DFT results

compound, symmetry, theory, remark, highest zone-center phonon [cm-1]
indium oxide bromide (InOBr), Pmmn, r²SCAN, without LO-TO splitting, 619
LiMgSCl, Pmn21, r²SCAN, without LO-TO splitting, 398
beryllium molybdate (BeMoO4), I-4, r²SCAN, without LO-TO splitting, 1052
barium orthovanadate (Ba3V2O8), R-3m, r²SCAN, without LO-TO splitting, 872
Mg7H12F2, Cm, HSE06, without LO-TO splitting, 1446
NaMgPO4, I-4, r²SCAN, without LO-TO splitting, 1048
NaNO, P-1, r²SCAN, without LO-TO splitting, 1418
barium thiocyanate (Ba(SCN)2), C2/c, r²SCAN, without LO-TO splitting, 2098